Computed values

* trigonal Na9Ta2VTe12 (P3m1, no. 156): r²SCAN+D3(BJ)-ATM (remark: doubtful: the cell and its end members may not have kept one structure) energy of mixing from Na3VTe4 and Na3TaTe4 in the I-43m structure 0.941 meV/atom